Calculated properties

We ran HSE06 on Te_I (5-fold site) in orthorhombic cesium calcium iodide (space group Cmcm, no. 63) (1 of 18 replaced) and found that its calculated largest Eg near the Fermi energy is 2.548 eV, its calculated HOMO-LUMO gap is 1.654 eV, its total magnetic moment per cell is 1 μB and its largest local spin magnetic moment μ_spin is 0.660 μB.

When tetragonal Ba3Cu2Fe2O5Se2 (space group I4/mmm, no. 139) is calculated with HSE06 (remark: not the ground state), the electronic DOS in a window of about ±0.4 eV centered on the Fermi energy is 0.067 states/eV per atom, the spin polarization around the Fermi energy is -77.23 % and the largest local spin magnetic moment μ_spin is 4.058 μB.